First-principles data

At the optPBE-vdW level, Sr₄Cu₃NiGe₂Si₂ (Fmm2, orthorhombic) shows a calculated band gap of 0.00 eV.
At the r2SCAN+D3(BJ)-ATM level, a two-dimensional structure of ZrSHBr (R3m, rhombohedral) (1L nanosheet) shows a calculated band gap of 2.44 eV.
According to mBEEF, Zn2Se3O (Pn-3m) has a calculated band gap of 0.00 eV.
According to HSE06, the (100) surface plane of Ni₂AgSn (Ama2, orthorhombic) (4.4 Å thick film) has a calculated band gap of 0.00 eV.
According to HSE06, NiCu2Zn3 (P4/mmm) has a calculated band gap of 0.00 eV.
According to r²SCAN, the (100) surface plane of rubidium copper trichloride (I4/mmm, tetragonal) (10.2 Å thick film) has a calculated band gap of 0.00 eV.
As measured, bulk LuPO4 (I41/amd) has a band gap of 8.27 eV (approximate value). According to HISS, the (001) surface of LuPO4 (I41/a) (13.7 Å film) has a calculated band gap of 7.67 eV.
According to HSE06, a film, in (110) orientation, of BaCd (approximately 9 Å thick, with Sr on the outermost Ba sites) has a calculated band gap of 0.00 eV.
At the PBEsol level, Rh3Sn (Pm-3m) shows a calculated band gap of 0.00 eV.
According to PBEsol, the (100) surface of RbSr2BiO5 (Immm) (6.3 Å film) has a calculated band gap of 0.91 eV.
At the HSE06 level, ordered ZrSe₀.₇₅S₀.₂₅ (I4mm, tetragonal) shows a calculated band gap of 0.00 eV.
According to HSE06, the (010) surface plane of La₂NiSn₄ (Amm2, orthorhombic) (4.5 Å thick film) has a calculated band gap of 0.00 eV.
According to optPBE-vdW, the (101) surface plane of Ni₄Zn (I4/m, tetragonal) (8.9 Å thick film) has a calculated band gap of 0.00 eV.
According to optPBE-vdW, the (10-11) surface plane of Ba₃Sr₂In₄ (P-3m1, trigonal) (18.4 Å thick film) has a calculated band gap of 0.00 eV.
According to PBEsol, the (100) surface plane of SnTe₃ (P4/nmm, tetragonal) (4.4 Å thick film) has a calculated band gap of 0.00 eV.
According to r²SCAN, the (10-10) surface plane of LiTl₂TiCl₆ (R-3, rhombohedral) (8.0 Å thick film) (remark: doubtful: the smearing may have much effect on the result) has a calculated band gap of 0.19 eV.